Calculated properties

compound  case  method  remark  ΔH(298 K) relative to separated reactants [kJ mol⁻¹]
reactant complex of the gas-phase reaction MoCp2 + Si(OH)(CH3)(OSiH3)2 → MoH(OSi(CH3)(OSiH3)2)Cp2  triplet; second reactant: a molecular model of a silanol beside a methyl; surface modeled: a low-k organosilicate  r2SCAN-D4//ωB97X-D3(BJ)  not checked against measurements  -41.9
the reactant complex of the gas-phase insertion SiCl(CH3)3 + SiHCl → CH3SiHClSiCl(CH3)CH3  singlet  ωB97M-V//ωB97X-D3(BJ)  not checked against measurements  -34.4